Calculated properties

HSE06 hybrid DFT run on Ag2MgGeSe4 (space group I-4) finished: calculated bandgap = 1.6 eV
r²SCAN+rVV10 run on (110) Sn1 Ta2 surface (space group No. 139) finished: work function = 4.5 eV
r²SCAN+rVV10 run on ordered Mg0.8Zn0.2Se (space group No. 36) finished: density = 3.66 g/cm^3, energy relative to competing phases = 23 meV atom⁻¹, cohesive energy = 3.57 eV atom⁻¹
r2SCAN meta-GGA run on Ru1 Ti3 (space group No. 225) finished: rms group velocity of electrons at the Fermi energy = 5.11 10⁵ m/s, a-axis plasma energy ħω_p = 5.07 eV, plasma frequency along the b axis = 5.07 eV, c-axis plasma energy ħω_p = 5.07 eV